Simulation summary

interstitial H in a stack of amorphous HfO$_{2}$ sandwiched between TiN(001) electrodes, z = 8.6 Å from the electrode's outer plane, interface 1, within a-HfO$_{2}$, 8.6×10¹³ cm⁻² / LAK (remark: one site in one model) / stable charge state for E$_{F}$ at the electrode Fermi level: -1 e / electron transfer to the electrode from the defect (QTAIM/Bader), number of electrons: -0.46 / net Bader charge of the H atom: -0.52 e